DFT results

AlN(0001) with 75% of the surface Al atoms terminated by NH2 and 25% by NH3, etch step *Al + *NH2 + HCl(g) + H2O(g) → *Al-Cl + H2O(g) + NH3(g) (HCl turning NH2 into NH3, with H2O as the proton's relay), cell area 1.00 nm²; RPBE//r²SCAN+rVV10 (remark: not checked against measurements; the polar slab has an unscreened field); E_coads of both molecules before reaction (negative if bound): -0.25 eV; E_rxn, isolated reactants to isolated products: -1.03 eV; energy change from the separated reactants to the products as adsorbed, desorption not included: -1.10 eV; total desorption energy of both gaseous products: 0.08 eV
hydroxylated (101) face of α-cristobalite (SiO2) bearing 4.9 Q³ silanols per nm², etch step (*O)2ZrF2 + HF(g) + H2O(g) → (*O)ZrF3···*OH + H2O(g) (HF adding across the Zr-O back bond, with H2O as the proton's relay; once the site has reacted with 1 HF; Zr in place of the reacting Si atom; the site also has a dative bond to *OH), in-plane cell area of 1.63 nm²; rev-vdW-DF2//r²SCAN+rVV10 (remark: not checked against measurements; a lower adsorbed state, with the proton already passed, may exist); E_coads (both molecules before reaction, negative when bound): -1.63 eV
Ge(111), with one H on each top Ge atom, etch step (*Ge)3GeH + HF(g) + HF(g) → (*Ge)3GeF + HF(g) + H2(g) (HF replacing H, with a second HF as the proton's relay), 1.25 nm² cell; HSE06-D3(BJ)//r²SCAN+rVV10 (remark: not checked against measurements); E_coads (both molecules before reaction, negative when bound): -0.48 eV; E(separated products) − E(separated reactants): -0.23 eV; energy of reaction from infinitely separated reactants to surface-bound products prior to desorption: -0.70 eV; total desorption energy of the two gaseous products: 0.47 eV
silicon (100)-(2×1) with a single hydrogen on each dimer atom, etch step (*Si)2(*SiH)SiF + HF(g) + HF(g) → (*Si)2SiF2 + *SiH2 + HF(g) (HF breaking the Si-Si dimer bond, with a second HF as the proton's relay), cell area 1.18 nm²; rev-vdW-DF2//r²SCAN+rVV10 (remark: not checked against measurements); E_coads of both molecules before reaction (negative if bound): -0.65 eV; reaction energy from the separated reactants to the separated products, at the best site found: -1.43 eV
β-Si3N4(0001) with 6.0 NH2 and 6.0 NH per nm², etch step (*N)2(*NH)Si(OH) + HF(g) + H2O(g) → (*N)2SiF(OH)···*NH2 + H2O(g) (HF adding across the Si-N back bond (to *NH), with H2O as the proton's relay), 1.50 nm² cell; HSE06-D3(BJ)//r²SCAN+rVV10 (remark: not checked against measurements); E_coads (both molecules before reaction, negative when bound): -1.23 eV; E(separated products) − E(separated reactants): 0.74 eV; reaction energy from separated reactants to separated products at the most favorable site found: 0.53 eV; energy of reaction from infinitely separated reactants to surface-bound products prior to desorption: 0.08 eV
monoclinic ZrO2(-111) with 4.5 bridging OH nm⁻², etch step *Zr + *OH + HF(g) + HF(g) → *Zr-F + HF(g) + H2O(g) (HF turning OH into H2O, with a second HF as the proton's relay), cell area 1.33 nm²; HSE06-D3(BJ)//r²SCAN+rVV10 (remark: not checked against measurements); E_coads of both molecules before reaction (negative if bound): -1.72 eV; E_rxn, isolated reactants to isolated products: -0.53 eV; energy change from the separated reactants to the products as adsorbed, desorption not included: -2.42 eV; total desorption energy of both gaseous products: 1.89 eV
hydroxylated anatase TiO2(001), with 4.7 terminal OH per nm², etch step *Ti + *OH + HF(g) + HF(g) → *Ti-F + HF(g) + H2O(g) (HF turning OH into H2O, with a second HF as the proton's relay), cell area 1.28 nm²; RPBE//r²SCAN+rVV10 (remark: not checked against measurements); E_coads of both molecules before reaction (negative if bound): -0.73 eV; reaction energy from the separated reactants to the separated products, at the best site found: -0.53 eV
H/4H-SiC(0001) at a coverage of one H on every surface Si site, etch step (*C)3SiF + HF(g) + H2O(g) → (*C)2SiF2 + *CH + H2O(g) (HF breaking the Si-C back bond, with H2O as the proton's relay), in-plane cell area of 0.98 nm²; r²SCAN+rVV10 (remark: not checked against measurements; on the hexagonally stacked one of this polytype's two terraces); E_coads (both molecules before reaction, negative when bound): -0.77 eV; E(separated products) − E(separated reactants): 0.75 eV; energy of reaction from infinitely separated reactants to surface-bound products prior to desorption: 0.57 eV; energy required to desorb the volatile reaction product: 0.17 eV
a-InGaZnO4, surface OH number density = 6.9 per nm², etch step *In + *OH + HCl(g) + H2O(g) → *In-Cl + H2O(g) + H2O(g) (HCl turning OH into H2O, with H2O as the proton's relay, with its Cl going to In), cell area 1.16 nm²; rev-vdW-DF2//r²SCAN+rVV10 (remark: not checked against measurements; one patch of a glass that a learned potential made; the surface is metastable, as it has a lower form); E_coads of both molecules before reaction (negative if bound): -0.90 eV; E_rxn, isolated reactants to isolated products: -0.97 eV; energy change from the separated reactants to the products as adsorbed, desorption not included: -2.00 eV; total desorption energy of both gaseous products: 1.03 eV
GaN(10-10), with one F on each top Ga and one H on each top N, etch step *GaF + *N + HF(g) + H2O(g) → *GaF-F + *N-H + H2O(g) (HF splitting its H-F bond over GaF and N, with H2O as the proton's relay), cell area 0.99 nm²; RPBE//r²SCAN+rVV10 (remark: not checked against measurements); E_coads of both molecules before reaction (negative if bound): -0.57 eV; E_rxn, isolated reactants to isolated products: 0.82 eV; energy change from the separated reactants to the products as adsorbed, desorption not included: 2.20 eV
aminated monoclinic HfO2(001), with 3.8 bridging NH2 and 3.8 bridging OH per nm², etch step *Hf + *OH + HF(g) + NH3(g) → *Hf-F + H2O(g) + NH3(g) (HF turning OH into H2O, with NH3 as the proton's relay), cell area 1.06 nm²; RPBE//r²SCAN+rVV10 (remark: not checked against measurements; the surface is metastable, as it has a lower form); E_coads of both molecules before reaction (negative if bound): -0.72 eV
Si0.5Ge0.5(100) fully covered by OH–Si–Ge–H dimers, with the adsorbates on alternating sides of the row, etch step (*Ge)(*GeH)(*Si)Si(OH) + HF(g) + HF(g) → (*Ge)(*GeH)SiF(OH) + *SiH + HF(g) (HF breaking the Si-Si back bond, with a second HF as the proton's relay), 1.22 nm² surface cell, reaction at Si breaking its 2.36 Å bond, initial-state bond distances 1.66 Å (O), 2.36 Å (Si), 2.40 Å (Ge) and 2.47 Å (Ge); RPBE//r²SCAN+rVV10 (remark: not checked against measurements; one random arrangement of the alloy); E_coads (both molecules before reaction, negative when bound): -0.70 eV; E(separated products) − E(separated reactants): -0.43 eV; reaction energy from separated reactants to separated products at the most favorable site found: -0.56 eV; energy of reaction from infinitely separated reactants to surface-bound products prior to desorption: -0.64 eV